Calculated properties

ferroelectric Ta2Bi2SrO9, Mn_{Sr} by r2SCAN with HSE06 band edges (remark: less sure for a partly filled d or f shell; the host's gap is unsure; this method missed its lab check) -> (+2/+3) defect level above the top of the valence band 0.78 eV, (+2/+3) defect level below the bottom of the conduction band 2.98 eV, (+1/+2) defect level above the top of the valence band 1.11 eV, (+1/+2) defect level below the bottom of the conduction band 2.66 eV, (0/+1) defect level above the top of the valence band 1.87 eV, (0/+1) defect level below the bottom of the conduction band 1.90 eV
H loss from adsorbed Ni(CH2CHCH2)2 to give Ni(CH2CHCH2)(CH2CHCH)* and H* on the Al/Ni termination of NiAl(110) after preadsorption of 6.4 CH3/nm², 0.94 nm² surface supercell by rev-vdW-DF2 (remark: this method missed its lab check on clean surfaces' barriers; the barrier may be far too high, as the path may not begin at the reactant's lowest pose; it binds differently on the clean surface) -> coverage-induced shift of the transition-state energy from its clean-surface value, both relative to the gas phase 0.94 eV